When H at an interstitial site in amorphous In-Sn oxide (In:Sn = 9:1 at. ratio) (site-averaged) is calculated with HISS + transition-state theory with r²SCAN prefactors (remark: a learned potential made the glass; not checked against measurements), the log10 of the proton hop rate (s⁻¹) to another O, lowest-barrier hop, charge state +1, 100 °C is 5.4, the log10 of the proton hop rate (s⁻¹) to another O, lowest-barrier hop, charge state +1, 250 °C is 7.5 and the log10 of the proton hop rate (s⁻¹) to another O, lowest-barrier hop, charge state +1, 400 °C is 8.8.